Crystal	Symmetry	Case	Method	E_form [eV]
Ni2La3Si2N3	I4/mmm	neutral vacancy on the N sublattice, at the N-rich extreme	r2SCAN	2.58
LaFeGeH	P4/nmm	neutral La vacancy, La-rich	r2SCAN	4.68
K3YSi2O7	P63/mcm	neutral O vacancy, O-rich	r2SCAN	5.93
ordered CdTe0.8Se0.2	P3m1	neutral vacancy on the Cd sublattice, at the Cd-rich extreme	r2SCAN+rVV10	2.61